First-principles data

Compound  Space group  Theory  Remark  Result  expt.
WPd5Cu4  P4/mmm  DFT (r2SCAN)  -  reflectance at 450 nm 58 %; reflectance at 550 nm 59 %; reflectance at 633 nm 62 %; reflectance at 650 nm 63 %  -
monoclinic LiZrO5P  C2/c  r2SCAN shifted to the HSE06 gap  -  direct optical absorption onset E_onset at 1 μm⁻¹ 6.46 eV; theoretical blueshift of the absorption onset from the bandgap 0.27 eV; direct optical absorption onset E_onset at 10 μm⁻¹ 6.70 eV; direct absorption coefficient at 589 nm 0.00 per μm; ideal PCE at 0.5 μm absorber thickness (direct transitions only) 0.0 %  -
zinc-blende cadmium(II) oxide  -  hybrid DFT (HSE06)  -  theoretical band gap Eg 0.99 eV  CdO (Fm-3m): optical gap 2.3 eV
monoclinic TiSc2Cs2Se6  C2/m  r2SCAN + spin-orbit coupling  -  spin splitting ΔEVB 0.00 meV; valence-band spin-splitting coefficient α 0.00 eV Å; conduction-band spin splitting Δc 0.00 meV; SOC-induced spin-splitting parameter α (conduction band) 0.00 eV Å  -
triclinic C26H24Cl2CoN8O10S2  P-1  r2SCAN+rVV10  -  Vzz(Co) -15.9 ×10²¹ V/m²; Co quadrupolar asymmetry parameter ηQ 0.61; magnitude of the Co quadrupole coupling constant 161 MHz; highest Co NQR frequency 33.2 MHz; Vzz(S) 14.9 ×10²¹ V/m²; S quadrupolar asymmetry parameter ηQ 0.48  -
monoclinic Sn3ZnRh2Ca2  Cm  DFT (r2SCAN)  metallic, and in good metals electrons carry most of the heat  bulk-to-shear modulus ratio 2.06; vl 4.11 km/s; shear sound velocity 2.23 km/s; average elastic wave velocity vm 2.49 km/s; Debye temperature 267 K; minimum phonon thermal conductivity 0.62 W/mK  -
monoclinic CeNaRb2Br6  P21/c  r2SCAN+U  -  me* (DOS) 23 m_0; NC (300 K) 2.8e+21 per cm³; separation between the lowest conduction band and the next one of the same spin 0.00 eV; energy separation to the opposite-spin conduction band minimum 0.87 eV; hole DOS effective mass 22 m_0; effective valence band density of states (300 K) 2.7e+21 per cm³  -
trigonal TiLiRbCl6  P312  r2SCAN+rVV10  -  minimum titanium–chlorine bond distance d_min 2.35 Å; minimum lithium–chlorine bond distance d_min 2.52 Å; minimum rubidium–chlorine bond distance d_min 3.23 Å  -
GaSnS2  I4/mcm  DFT (r2SCAN)  -  DOS at EF with SOC 0.27 per eV per atom  -
orthorhombic Zn5Ni5Sr2  Pmmm  DFT (r2SCAN)  -  formation energy -0.20 eV atom⁻¹  -
triclinic C20H14N2O  P-1  r2SCAN+rVV10  -  Vzz(O) -17.6 ×10²¹ V/m²; O quadrupolar asymmetry parameter ηQ 0.16; magnitude of the O quadrupole coupling constant 10.9 MHz; highest O NQR frequency 3.24 MHz  -
monoclinic SnRh2As  P21/m  DFT (r2SCAN)  -  number of 4d electrons per rhodium atom in filled states 8.3; Rh 4d-band center vs. EF (occupied states) -2.87 eV; number of 5s electrons per tin atom in filled states 1.4; Sn 5s-band center vs. EF (occupied states) -7.95 eV; number of 5p electrons per tin atom in filled states 2.5; Sn 5p-band center vs. EF (occupied states) -3.56 eV  -
orthorhombic ZnAu2Ag2Cu  Pmc21  DFT (r2SCAN)  -  volume 15.9 A^3/atom  -
triclinic Cu9O20P4H2  P-1  DFT (r2SCAN)  -  theoretical band gap Eg 1.17 eV  -
orthorhombic SnAg3Ba  Imma  DFT (r2SCAN)  -  real part of the dielectric function at 633 nm -5.8; dielectric loss factor ε″ at 633 nm wavelength 13  -
Sr2Cu2Zn3  C2/m  DFT (r2SCAN)  -  number of 3d electrons per copper atom in filled states 9.8; Cu 3d-band center vs. EF (occupied states) -3.18 eV; number of 3d electrons per zinc atom in filled states 10; Zn 3d-band center vs. EF (occupied states) -7.39 eV  -
orthorhombic Ga5Pd4Y2  Fmmm  DFT (r2SCAN)  -  reflectance at 450 nm 47 %; reflectance at 550 nm 54 %; reflectance at 633 nm 58 %; reflectance at 650 nm 59 %  -
triclinic C14H21N3OS  P-1  r2SCAN + spin-orbit coupling  -  spin splitting ΔEVB 0.00 meV; valence-band spin-splitting coefficient α 0.00 eV Å; conduction-band spin splitting Δc 0.00 meV; SOC-induced spin-splitting parameter α (conduction band) 0.00 eV Å  -
orthorhombic Ga4AuIrY2  Amm2  DFT (r2SCAN)  -  mean Bader basin volume V_Bader of Y 15.2 Å^3; mean Bader basin volume V_Bader of Ir 25.0 Å^3; mean Bader basin volume V_Bader of Au 24.6 Å^3; mean Bader basin volume V_Bader of Ga 17.1 Å^3  -
Ti3SeCl7  P3  r2SCAN+U+rVV10  -  Vzz(Ti) 6.40 ×10²¹ V/m²; Ti quadrupolar asymmetry parameter ηQ 0.26; magnitude of the Ti quadrupole coupling constant 38.2 MHz; highest Ti NQR frequency 8.14 MHz; Vzz(Se) -2.64 ×10²¹ V/m²; Se quadrupolar asymmetry parameter ηQ 0.00  -
triclinic CsCoS2O8  P-1  hybrid DFT (HSE06)  -  max abs(m) in Co atomic spheres 3.14 μ_B; max abs(m) in O atomic spheres 0.10 μ_B  -
monoclinic Sm(IO3)3 (samarium iodate)  P21/c  DFT (r2SCAN)  -  me* (DOS) 7.2 m_0; NC (300 K) 4.9e+20 per cm³; E_CB2 − E_CB1 0.00 eV; effective mass (holes) 4.1 m_0; hole DOS effective mass 4.0 m_0; effective valence band density of states (300 K) 2e+20 per cm³  -
triclinic Au2IrLa8C  P-1  DFT (r2SCAN)  -  worst-axis ρ0λ 36.3 ×10⁻¹⁶ Ω m²; charge-current spin polarization Pj 13 %  -
orthorhombic Ga2Y2GeSi  Amm2  DFT (r2SCAN)  metallic, and in good metals electrons carry most of the heat  bulk-to-shear modulus ratio 1.73; vl 5.04 km/s; shear sound velocity 2.88 km/s; average elastic wave velocity vm 3.20 km/s; Debye temperature 351 K; minimum phonon thermal conductivity 0.81 W/mK  -